amorphous Ga₂O₃, O atom (bonded to 3 Ga; 3.09 Å from the defect) at an O vacancy holding two H (charge 0; as two H on metals; the missing O was bonded to 3 Ga; nearest metals Ga at 1.7 Å, Ga at 2.1 Å, Ga at 2.9 Å, Ga at 3.2 Å and Ga at 3.5 Å) / LAK on r2SCAN geometries (remark: such values missed their lab check; a learned potential made the glass) / ¹⁷O NMR quadrupolar coupling parameter C_Q 3.94 MHz